DFT results

SrNb2Au2 [I4/mmm]; PBEsol; formation energy 0.0 eV per atom
V2FePd5 [I4/mmm]; r²SCAN; density of states within about 0.2 eV of the Fermi level 0.781 states/eV per atom; spin polarisation near the Fermi level -1.42 %; largest spin moment on one atom 3.575 μB